Simulation summary

## GaSb (gallium antimonide) (F-43m, #216), under a constant hydrostatic tension of 2 GPa, in tension along [111], other stresses relaxed, stress and strain counted from the hydrostatic state
DFT (r2SCAN) results
length of the most stretched Ga–Sb bond at 0% tensile strain: 2.694 angstrom
length of the most stretched Ga–Sb bond at 1% tensile strain: 2.711 angstrom
length of the most stretched Ga–Sb bond at 2.5% tensile strain: 2.740 angstrom
length of the most stretched Ga–Sb bond at 5% tensile strain: 2.792 angstrom
length of the most stretched Ga–Sb bond at 7.5% tensile strain: 2.854 angstrom
length of the most stretched Ga–Sb bond at 10% tensile strain: 2.924 angstrom